DFT results

| compound | space group | case | method | minimum Al–Al nearest-neighbor distance [angstrom] | closest Al···Ni contact [angstrom] | closest Al···Si contact [angstrom] | minimum Ni–Ni nearest-neighbor distance [angstrom] | closest Ni···Si contact [angstrom] | minimum Si–Si nearest-neighbor distance [angstrom] |
|---|---|---|---|---|---|---|---|---|---|
| cubic nickel silicide NiSi2 | Fm-3m | random substitution of silicon by aluminum, concentration 18% on the silicon sublattice, 12.1 per 100 sites overall | GGA-PBEsol | 2.66 | 2.32 | 2.64 | 3.66 | 2.26 | 2.63 |